Computed values

Crystal & Space group & Method & Rms displacement at 298 K (Sc, c) [Å] & Rms displacement at 298 K (Sc, perpendicular to c) [Å] & Rms displacement at 298 K (Cu, c) [Å] & Rms displacement at 298 K (Cu, perpendicular to c) [Å] & Rms displacement at 298 K (Ge, c) [Å] & Rms displacement at 298 K (Ge, perpendicular to c) [Å] \\
\hline
hexagonal Cu1 Ge1 Sc1 & P$\bar{6}$2m & r2SCAN & 0.073 & 0.076 & 0.096 & 0.084 & 0.067 & 0.074 \\